Computed values

formula	space group	case	method	remark	result
c-[CH(O)CHCHCH2CHCH]* + O* → c-[CH(O)CHCHCHCHCH]* + OH* on Ir(100)	-	-	harmonic transition-state theory on r2SCAN+rVV10//rev-vdW-DF2	the same calculation in rev-vdW-DF2 missed its lab check on barriers	log10 of the forward rate constant in s⁻¹ at 200 °C, per site at unit coverages 3.6; log10 of the forward rate constant in s⁻¹ at 300 °C, per site at unit coverages 5.3; log10 of the forward rate constant in s⁻¹ at 400 °C, per site at unit coverages 6.5; log10 of the reverse rate coefficient in s⁻¹ per surface site at 300 °C, for unit coverages of the reacting species 0.4
bare GaAs(110)	-	Ga atom (in C4H10Ga; bonded to 2 C, and to 2 As of the surface) of reacted GaEt3 (split into C4H10Ga (on As) and C2H5 (on Ga)), coverage 0.74 per nm²	HSE06 ΔSCF on r2SCAN+rVV10 geometries	its lab check passed, but had no case like this; its calibration, in a metal, may not carry over; other products may be lower	Ga 2p3/2 BE (vs. E_vac of the adsorbate-free surface, one-point calibration to experiment) 1121.82 eV
the gas-phase ligand exchange TiHF3 + BH3 → TiH2F2 + BH2F	-	-	CCSD(T)//ωB97X-D3(BJ)	not checked against measurements	enthalpy of reaction at 298 K 70.1 kJ/mol
amorphous mixed oxide of indium, gallium and zinc in the atomic proportions 3:2:1	-	hydroxyl's O at interstitial H (charge -1; with two electrons trapped on metals)	LAK ΔSCF on r2SCAN geometries	a learned potential made the glass; without the cell's charged background, about 0.2 eV higher per unit of positive charge; most sites may ionize in a larger cell; some sites aren't minima in HSE06; some sites include a lasting rearrangement of the glass; most sites are probably less stable than at charge +1	mean shift in O 1s core-electron binding energy (ΔCEBE) across 32 sites, measured from the oxygen average in the defect-free film 1.24 eV; O 1s core-level binding energy shift relative to the O average in the defect-free film (minimum over 32 sites) 0.49 eV; O 1s core-level binding energy shift relative to the O average in the defect-free film (maximum over 32 sites) 2.50 eV; ΔBE(O 1s) vs. the defect-free film's O mean, avg. of the 9 sites bonded to 2 In + 1 Ga 1.39 eV; ΔBE(O 1s) vs. the defect-free film's O mean, avg. of the 3 sites bonded to 2 In + 1 Zn 1.33 eV; average O 1s chemical shift for oxygen bonded to 3 In (3 sites, relative to the mean oxygen binding energy in the defect-free film) 1.17 eV
amorphous In-Ga oxide (In:Ga = 1:5)	-	Ga atom (bonded to 5 O; to 6 O without the defect; 2.77 Å from the defect) at an O vacancy holding two H (charge +2; as one H on metal and a hydroxyl; the missing O was bonded to 3 Ga; nearest metals Ga at 1.9 Å, Ga at 1.9 Å, Ga at 3.1 Å, Ga at 3.8 Å and Ga at 3.9 Å)	DFT (r2SCAN)	not checked against measurements; a learned potential made the glass; without the cell's charged background, about 0.2 eV higher per unit of positive charge; with the core hole its sign may differ	ΔEB(Ga 1s, initial state) with respect to the pristine-film Ga average 0.23 eV; Ga 1s binding energy shift without final-state effects, relative to the same atom in the absence of the defect 0.25 eV
gaseous Ti(CH2tBu)Cl3	-	name: trichloro(neopentyl)titanium	ωB97M-V//ωB97X-D3(BJ)	-	E(anion, optimized) − E(anion, neutral geometry) -0.51 eV
V2N (divanadium nitride)	P-31m	Rh_i center	PBEsol on r2SCAN geometries	not checked against measurements	Rh defect formation energy (reference: elemental bulk Rh) 4.50 eV
monoclinic hafnium dioxide	P2_1/c	Zr_Hf-Zr_Hf complex, charge -1, spin 1/2, about C1 symmetry, nucleus: Zr with 7 O at 2.10 to 2.27 Å, part of the defect, 3.29 Å from the atom with the most spin	hybrid DFT (HSE06)	hardly checked against measurements for such a metal; the orbital term is left out, and may be large; the isotropic part lacks core polarization	⁹¹Zr anisotropic hyperfine coupling constant b (A∥ = a + 2b) -9.57 MHz
the reaction Al(CH3)2Cl* → Al(CH3)Cl* + CH3* on Al/Co-terminated CoAl(110) precovered with 6.6 CO per nm²	-	0.91 nm² cell	rev-vdW-DF2	this method missed its lab check on clean surfaces' barriers; the saddle has no imaginary mode on a rigid slab; the layer rearranges into a higher form than its reference, and a lower one may exist	intrinsic activation energy of the surface step, from the adsorbed reactant 0.27 eV; TS energy vs. gas-phase reactant -0.76 eV
gaseous B(OEt)3	-	name: triethoxyborane (TEB)	G0W0@ωB97X-D3(BJ)//ωB97X-D3(BJ)	-	EB of occupied level 7 (numbered from the HOMO, degenerate levels grouped) 14.6 eV; EB of occupied level 8 (numbered from the HOMO, degenerate levels grouped) 15.3 eV; EB of occupied level 9 (numbered from the HOMO, degenerate levels grouped) 15.8 eV; EB of occupied level 10 (numbered from the HOMO, degenerate levels grouped) 17.2 eV; EB of occupied level 11 (numbered from the HOMO, degenerate levels grouped) 17.8 eV
reaction MoO(Cp)* → Mo(Cp)* + O* on Mo(110)	-	-	harmonic transition-state theory on r2SCAN+rVV10//rev-vdW-DF2	the same calculation in rev-vdW-DF2 missed its lab check on barriers; an adsorbate's ring lies on the surface, and has nearly left its metal; the barrier may be too low, as DFT didn't follow the whole path	log10 of the reverse rate coefficient in s⁻¹ per surface site at 300 °C, for unit coverages of the reacting species 6.9
AlH3(N(CH3)3) adsorbed on Al/Rh-terminated RhAl(110) precovered with 15.8 Rh per nm²	-	1.01 nm² cell	optB88-vdW//rev-vdW-DF2	the same calculation in rev-vdW-DF2 missed its lab check on clean surfaces; an adsorbed state may be short-lived; it may split as it lands	adsorption energy, with more negative values meaning stronger binding -3.56 eV